DFT results

Calculations on gaseous Al(acac)Cl2 (acac: acetylacetonate) with PBE0-D3(BJ) yield a Al-O distance (centre to ligand) of 1.798 Å, a Al-Cl distance (centre to ligand) of 2.10 Å, an intrinsic atomic orbital charge on the central Al of 1.17 e and a Bader charge on the central Al of 2.50 e.
Calculations on the ligand transfer F* + AlCl(CH3)2 → CH3* + AlFCl(CH3), which hands CH3 to a top Ga atom (originally bonded to 3 F and 2 O; already with 1 CH3 in place of as many F) on fluorinated β-Ga2O3(010), θ(F) = 11.6 nm⁻² (in-plane supercell area: 1.37 nm2) with ωB97M-V//r2SCAN+rVV10 (remark: not checked against measurements; includes a rearrangement after desorption; the ligand ends on another atom; the surface is metastable, as it has a lower form) yield a desorption energy of the gaseous product of -0.50 eV.
Calculations on the gas-phase reaction MoOF4 + HOSiH2OSiH2OH → MoO(OSiH2OSiH2OH)F3 + HF (second reactant: a molecular model of a pair of neighbouring silanols; surface modeled: silica) with PBE0-D3(BJ)//ωB97X-D3(BJ) (remark: not checked against measurements; a proton relay through the neighboring OH wasn't searched, and can be far lower) yield an activation enthalpy at 298 K (from separated reactants, singlet path) of -1.5 kJ/mol.
With transition-state theory on r2SCAN+rVV10, we obtain for the reaction aniline → C6H6N* + H* (by C-H scission) on bare Cu(110) (1.08 nm² cell, gas at 10 Pa) (remark: this method missed its lab check on sticking probabilities; with estimated vibrations) a log10 of the prefactor of the reaction from the adsorbed state in s⁻¹ (250 °C) of 13.1 and a log10 of the rate constant of the reaction from the adsorbed state in s⁻¹ (250 °C) of 1.6.
Calculations on the oxygen-magnesium pair (O_i–Mg_Zn) in ZnGaInO4 (P2/m, no. 10) (Ga and Zn ordered in rows, charge +1, spin 1/2, about Cs symmetry, nucleus: Ga with 5 O at 1.86 to 2.21 Å, 3.57 Å from the atom with the most spin, mean of 2 alike) with HSE06 yield a quadrupole coupling eQVzz/h of ⁶⁹Ga of 16.1 MHz, a field-gradient asymmetry η of 0.12 and a net spin on the atom (in its Voronoi cell) of -0.001 electrons.
Calculations on the reaction NH2* + FC6H4NH2 → C6H5FN* + NH3 on amorphous Si3N4 with 4.3 NH2 and 4.3 NH per nm² (1.16 nm² cell, gas at 10 Pa) with transition-state theory on r2SCAN+rVV10 (remark: this method missed its lab check on sticking probabilities; its edge-sharing tetrahedra may be unusually reactive; one patch of a glass that a learned potential made; the adsorbed and transition states count from slightly different forms of the surface; the slab has a lower form; with estimated vibrations) yield a log10 of the net rate per site in s⁻¹, ignoring competing reactions (150 °C) of -12.9, a log10 of the net rate per site in s⁻¹, ignoring competing reactions (250 °C) of -10.8, a log10 of the net rate per site in s⁻¹, ignoring competing reactions (350 °C) of -9.3 and a log10 of the net rate per site in s⁻¹, ignoring competing reactions (450 °C) of -8.2.
With r2SCAN+rVV10, we obtain for Ce-alloyed polar Pca2₁ ZrO2 with Ce on 12.5% of cation sites (relaxed lattice parameters and positions (zero stress), one Zr28Ce4O64 SQS, no configurational averaging) a mean Bader charge of Ce of 2.41 e, a mean Bader charge of Zr of 2.69 e and a mean Bader charge of O of -1.33 e.
Calculations on an isolated system of one neutral krypton atom and one neutral lutetium atom (lowest electronic state identified) with scalar-relativistic r2SCAN yield a highest occupied orbital energy (0.35 Å apart) of -2.86 eV, a highest occupied orbital energy (0.4 Å apart) of -2.52 eV, a highest occupied orbital energy (0.45 Å apart) of -2.34 eV, a highest occupied orbital energy (0.5 Å apart) of -2.24 eV, a highest occupied orbital energy (0.6 Å apart) of -3.08 eV and a highest occupied orbital energy (0.7 Å apart) of -3.17 eV.
With r2SCAN+rVV10, we obtain for the band of the antisymmetric Si-H stretch of SiH3 bonded to Ge (2 modes per cell) at the reacting site after the step SiH4(g) → SiH3* + H* (at neighbouring atoms of two dimers in one row (bare Si and bare Ge)) on bare Si(001) slab with the (2×1) reconstruction (slab model with a cell area of 2.4 nm²) (remark: the product may have lower forms) a harmonic wavenumber of the band's lowest mode of 2224 cm-1 and a harmonic wavenumber of the band's highest mode of 2231 cm-1.
With r2SCAN+rVV10, we obtain for the 180° ferroelectric domain wall parallel to (110) in the polar orthorhombic (Pca2_1) phase of ZrO2 (with the tetragonal pattern kept and the polar layers in register) (remark: not checked against measurements) a wall energy of 286 mJ/m², a barrier for the whole wall to move one step (with oxygen staying in its cation tetrahedron) of 36.2 mJ/m², a change in polarization across the wall (with oxygen staying in its cation tetrahedron) of 107.4 μC/cm² and an expansion across the wall of 2 pm.
With r2SCAN, we obtain for TaLiO3 (R3c, no. 161) (LiNbO3-type phase, compressed in the [10-10] direction under uniaxial stress conditions) a true compressive stress (at 12% compressive strain) of 31.2 GPa, a true compressive stress (at 14% compressive strain) of 37.2 GPa and a true compressive stress (at 16% compressive strain) of 43.5 GPa.
With harmonic transition-state theory on optB88-vdW//rev-vdW-DF2, we obtain for the reaction RuO(PhEt)* → RuO* + PhEt* on Ru(0001) (PhEt: ethylbenzene) (remark: the same calculation in rev-vdW-DF2 missed its lab check on barriers; DFT didn't follow the whole path; an earlier saddle may be higher) a log10 of the forward rate constant in s⁻¹ (200 °C) of 5.4, a log10 of the forward rate constant in s⁻¹ (300 °C) of 6.7, a log10 of the forward rate constant in s⁻¹ (400 °C) of 7.6 and a log10 of the backward rate constant in s⁻¹ (300 °C, per site at unit coverages) of 2.8.
With r2SCAN on r2SCAN+rVV10 geometries, we obtain for a Br atom (bonded to H, and to Ir of the surface) of intact adsorbed HBr on uncovered (111) face of iridium (surface concentration Γ = 0.98 nm⁻²) (remark: at best metastable, as a reacted form is lower) a Bader charge of Br (ground state) of -0.04 e, a Bader charge of Br (with the core hole, counting its charge) of 0.27 e and an adsorbate's gain of Bader electrons with the core hole (which overstates the charge transfer) of 0.59.
With RPBE ΔSCF on r2SCAN+rVV10 geometries, we obtain for an O atom (in OH; bonded to H, and to 3 Ta of the surface) of reacted H2O (split into OH (on Ta) and H (on Ta)) on uncovered (110) face of tantalum (surface concentration Γ = 0.81 nm⁻²) (remark: other products may be lower) a core-level O 1s binding energy (from the Fermi level, calibrated to one measured line) of 532.71 eV.
With r2SCAN+rVV10, we obtain for polar orthorhombic (Pca21) ZrO2 with Ti on 6.25% of the cation sites ((001) film at 0% biaxial strain, one quasi-random Zr30Ti2O64 cell, uniform polarization reversal through the tetragonal structure) a mean travel of the anions relative to the cations of 0.560 Å and an effective charge of an anion over its travel of -1.97 e.
Calculations on S on O's site next to a vacancy of O in wurtzite ZnO (P63mc) (charge +2, atom: O with 4 Zn at 1.90 to 2.07 Å, 3.2 Å from the defect) with r2SCAN ΔSCF (remark: such values missed their lab check) yield a core-level O 1s binding-energy shift (relative to the perfect crystal) of 0.95 eV, an initial-state part of the O 1s shift (relative to the perfect crystal) of 1.07 eV and a final-state (screening) part of the O 1s shift (relative to the perfect crystal) of -0.12 eV.
Calculations on loss of one H atom from adsorbed CH2C to the surface, forming CHC* and H*, on Si-terminated TiSi2 (C54) (111) with harmonic transition-state theory on rev-vdW-DF2 (remark: this method missed its lab check on barriers) yield a log10 of the forward rate constant in s⁻¹ (200 °C) of 3.2, a log10 of the forward rate constant in s⁻¹ (300 °C) of 4.9, a log10 of the forward rate constant in s⁻¹ (400 °C) of 6.1 and a log10 of the backward rate constant in s⁻¹ (300 °C, per site at unit coverages) of 6.4.
Calculations on F-43m 3C-SiC with 0.926% P occupancy of the Si site (4.5×10²⁰ cm⁻³) (neutral dopants arranged periodically, fixed undoped r2SCAN cell, without spin-orbit interaction) with TASK on r2SCAN geometries (remark: not checked against measurements) yield a Fermi level above the conduction band edge (undoped host with as many electrons in jellium) of 0.325 eV.
Calculations on the reactant complex of the gas-phase ligand exchange Pt(acac)2 + Zn(C2H5)2 → Pt(C2H5)(acac) + Zn(C2H5)(acac) (singlet; acac: acetylacetonate) with PBE0-D3(BJ)//ωB97X-D3(BJ) (remark: not checked against measurements) yield an enthalpy at 298 K relative to the separated reactants of -50.5 kJ/mol.
With DD-PBE0 on HSE06 geometries, we obtain for the nitrogen-nitrogen pair (N_i–N_i) in monoclinic HfO2 (P21/c, no. 14) (charge -1, spin 1/2, about Ci symmetry, nucleus: O with 4 Hf at 2.13 to 2.35 Å, 2.57 Å from the atom with the most spin, mean of 2 alike) an isotropic ¹⁷O hyperfine coupling a of -0.61 MHz, an axial ¹⁷O hyperfine coupling b (A∥ = a + 2b) of -0.49 MHz, a quadrupole coupling eQVzz/h of ¹⁷O of 0.57 MHz and a net spin on the atom (in its Voronoi cell) of 0.002 electrons.
With scalar-relativistic LDA, we obtain for an isolated system of one neutral vanadium atom and one neutral gold atom (lowest-energy electronic solution found, vs. two non-interacting atoms) (remark: not checked against measurements) an interaction energy (0.7 Å apart) of 721.0 eV, an interaction energy (0.8 Å apart) of 416.2 eV, an interaction energy (0.9 Å apart) of 248.7 eV, an interaction energy (1 Å apart) of 152.2 eV, an interaction energy (1.1 Å apart) of 94.09 eV and an interaction energy (1.2 Å apart) of 58.47 eV.
Calculations on the reaction Ru(Me-amd)* → Ru(CH3NC(CH3)NCH2)* + H* on Ru/Si-terminated CsCl-type RuSi(110) (Me-amd: N,N'-dimethylacetamidinate) with rev-vdW-DF2 (remark: this method missed its lab check) yield an activation barrier from the adsorbed reactant of 0.87 eV.
With ωB97M-V//ωB97X-D3(BJ), we obtain for the gas-phase dissociation SbEt3⁺ → SbEt2 + C2H5⁺ (remark: not checked against measurements) a dissociation energy at 0 K of 2.81 eV.
With PBEsol on rescaled r2SCAN geometries, we obtain for a free-standing 0.98 nm thick (100) film of PtAl (P213) (8 atomic layers, both faces Al/Pt-terminated and cut 0.92 Å above the next Al/Pt layer) (remark: not checked against measurements) an excess energy over the bulk crystal (0 K) of 0.306 eV/atom and an excess energy per nominal surface area (0 K) of 1.66 J/m².
Calculations on Hf0.5Zr0.5O2:Y,Ce (P21/c monoclinic), Y on 6.25% and Ce on 3.12% of cation sites, compensating vacancies on 1.56% of O sites (relaxed lattice parameters and positions (zero stress), one Zr15Hf14Y2CeO63 SQS, no configurational averaging) with HSE06 yield a mean static permittivity (at fixed strain) of 18.3, a lowest principal static permittivity (at fixed strain) of 16.0, a middle principal static permittivity (at fixed strain) of 18.7 and a highest principal static permittivity (at fixed strain) of 20.3.
With optB88-vdW//r2SCAN+rVV10, we obtain for the reaction O-H* + Hf(OiPr)4 → O-Hf(OiPr)3* + iPrOH (Hf(OiPr)4 = tetraisopropoxohafnium) on methyl-terminated amorphous SiO2 with residual OH (2.8 Si-CH3 and 1.4 OH per nm²), a model of SiOCH (1.45 nm² periodic slab model) (remark: r2SCAN+rVV10 missed its lab check on barriers; one patch of a glass that a learned potential made; the slab may have a lower form) an activation barrier (from the adsorbed state) of 0.14 eV and a transition-state energy (relative to the separated reactants) of -1.54 eV.
With CCSD(T)//ωB97X-D3(BJ), we obtain for the formation of the MoOF3⁺/F⁻ ion pair in electron collisions with free MoOF4 molecules (remark: not checked against measurements; some of this molecule's thresholds have a large triples correction) a thermochemical threshold energy at 0 K of 10.14 eV.
With transition-state theory on HSE06-D3(BJ)//r2SCAN+rVV10 (no better than guessing on published processes), we obtain for the initial uptake of MoCl5 after the inhibitor trimethoxy(propyl)silane (100 Pa; a full layer wherever it stays) on Cu with native oxide, represented by Cu2O(100) bearing 5.6 bridging OH/nm², compared to a-SiO2 bearing 4.1 OH/nm² (precursor partial pressure 10 Pa) (remark: r2SCAN+rVV10 missed its lab check on sticking probabilities; first steps on ideal surfaces, not a film's selectivity; one patch of a glass that a learned potential made; the slab has a lower form; this approach missed its lab check on selectivity; uptake on SiO2 may be too low; uptake on oxidised Cu may be too high) a log10 of the uptake rate on oxidised Cu over that on SiO2 (250 °C) of 0.3, a log10 of the uptake rate on oxidised Cu over that on SiO2 (400 °C) of 1.1 and a log10 of the uptake rate on oxidised Cu over that on SiO2 (550 °C) of 1.6.
With r2SCAN+rVV10, we obtain for RP-phase Ba2HfO4 (film orientation: (001), biaxial strain: +2%, SG: I4/mmm) (remark: not checked against measurements; functionals give different space groups) a strain energy relative to the stress-free cell of 73.2 meV per formula unit and a mean in-plane stress (positive if tensile) of 4.8 GPa.
With HSE06-D3(BJ) on r2SCAN+rVV10 geometries, we obtain for a bilayer of MoSSe (Se-Mo-S from the bottom) on MoSSe (S-Mo-Se from the bottom) in AbA AbA stacking (stacking listed bottom to top, anions in uppercase) (remark: not checked against measurements; sensitive to the layer spacing, which this method didn't relax) an energy relative to AbA BcB stacking of 122.20 meV per unit cell.
Calculations on monoclinic (P21/c) Hf0.5Zr0.5O2 with Sr on 9.38% of the cation sites and compensating vacancies on 4.69% of the O sites (stress-free, one quasi-random Zr15Hf14Sr3O61 cell) with LDA (remark: not checked against measurements) yield an energy relative to the polar Pca21 phase of -18.8 meV per formula unit.
Calculations on a free-standing (010) film of 6 cation layers cut from polar orthorhombic (Pca21) Hf0.5Zr0.5O2 (polar axis c, Hf and Zr in alternate planes, with 2 HF taken up on each face per 27 Å² cell) with r2SCAN+rVV10 (remark: not checked against measurements) yield a surface energy (mean of both faces, relative to the crystal and free HF at 0 K) of -0.9 J/m², an energy relative to the bulk monoclinic (P21/c) phase and free HF at 0 K of -199.8 meV per cation, an energy of the crystal that it was cut from relative to the bulk monoclinic (P21/c) phase of 38.7 meV per cation and an energy change from the bare film (per HF taken up, negative if favorable) of -2.540 eV.